When BeCdSnSiP4 (#82) is calculated with DFT (PBEsol), the atomic volume is 20.4 A^3/atom.
When TiIrRhPb (#119) is calculated with HSE12, the atomic volume is 15.9 A^3/atom.
When ordered Cd0.25Hg0.5Zn0.25Te (#115) is calculated with r2SCAN+rVV10+SOC, the atomic volume is 32.8 A^3/atom.
When Lu2N (#166) is calculated with DFT (PBEsol), the atomic volume is 18.0 A^3/atom.
We ran PET-OMAD-S (machine-learned potential) on BeZnGe2As4 (#121) and found that its atomic volume is 20.9 A^3/atom.
We ran DFT (PBEsol) on Sn4AsI2Br3 (C2/m) and found that its atomic volume is 33.4 A^3/atom.
We ran SevenNet-l3i5 (machine-learned potential) on Al5BiAs2Se3 (#25) and found that its atomic volume is 26.9 A^3/atom.
When BeMg3Te4 (#8) is calculated with SCAN+rVV10, the atomic volume is 30.4 A^3/atom.